wurtzite GaN (P63mc), vacancy of Ga next to interstitial F, charge -1, spin 1/2, about C1 symmetry, nucleus: N with 4 Ga at 1.94 to 1.96 Å, 2.93 Å from the atom with the most spin
functional: HSE06
smallest-magnitude principal value of the ¹⁴N hyperfine tensor: 2.73 MHz
principal component of A(¹⁴N) with the second-largest magnitude: 2.74 MHz
largest-magnitude principal value of the ¹⁴N hyperfine tensor: 8.39 MHz
core-polarization contribution to the ¹⁴N isotropic hyperfine coupling constant: -1.74 MHz

(-111) facet of monoclinic HfO2 hydroxylated to 2.3 terminal and 2.3 bridging OH sites per nm², band of the torsion of CH3 bonded to N (mixed with the skeletal bend at Si bonded to two C, N and O; the higher in wavenumber of 2 such; one mode per cell) at the reacting site after the step O-H* + SiMe2(NMe2)2 → O-SiMe2(NMe2)* + HNMe2, A_cell = 1.3 nm²
functional: r2SCAN+rVV10
remark: such values missed their lab check in r2SCAN+rVV10; the product may have lower forms
harmonic wavenumber: 355 1/cm